Computed values

formula & space group & system & functional & longest distance from Ge to its first shell of neighbours [Å] & change in volume [%] \\
\hline
monoclinic GeIBr2 & C2/m, no. 12 & at 1 GPa & HSE06+D3 & 2.483 & -13.70 \\